{"formula": "Al2SSe2", "sg": "I41md", "xc": "r2SCAN+D3(BJ)", "remark": "doubtful: two programs disagree under rev-vdW-DF2", "effective mass of electrons [m_0]": 0.40}
{"formula": "tetragonal ordered Zr0.5Ti1.5Ge", "sg": "I4mm, #107", "xc": "HSE", "near-Fermi-level density of states (DOS, window half-width ≈ 0.2 eV) [states/eV per atom]": 0.747}
{"formula": "trigonal Sr2CaO3", "sg": "P-3m1, #164", "xc": "PET-OMat-S (machine-learned potential)", "remark": "without LO-TO splitting", "highest Γ-point phonon frequency [1/cm]": 449}
{"formula": "trigonal CaLaZnCu", "sg": "P3m1, #156", "xc": "r²SCAN", "electron-phonon resistivity at 300 K [micro-ohm cm]": 79}
{"formula": "orthorhombic ordered SnSe0.5Te0.5", "sg": "Pmm2, #25", "xc": "WC", "ΔEf [eV atom⁻¹]": -0.3}
{"formula": "LaZr3Al8", "sg": "P3m1", "xc": "GGA-PBEsol", "ΔEf [eV atom⁻¹]": -0.5}
{"formula": "chalcopyrite ZnGeP2", "xc": "SevenNet-0 (machine-learned potential)", "wavenumber of the lowest-lying optical phonon at the Brillouin zone centre (negative if imaginary) [1/cm]": 89.81}
{"formula": "cubic Hf4Au4In3Ga", "sg": "P-43m, #215", "xc": "HSE12", "directionally averaged hole effective mass (harmonic mean) [m_0]": 0.472, "Hill shear modulus [GPa]": 64.96, "isotropic Young's modulus in the Voigt–Reuss–Hill (VRH) scheme [GPa]": 166.8, "maximum zone-centre phonon frequency ω_max of the modelled cell [1/cm]": 185.6, "E_mix (ref. HfAuIn and HfAuGa, both F-43m) [meV atom⁻¹]": 8.497, "VRH Poisson's ratio": 0.283}